formula; space group; functional; m_e* [m_0]
Na2SnTeO6; P-31c; DFT-r2SCAN; 0.44
Rb2CuPu3O12; P-1; DFT-r2SCAN; 2.90
MgFe2NbO6; P1; r2SCAN+U; 8.00
KFe2Br8; C2/m; r2SCAN+U+rVV10; 12.00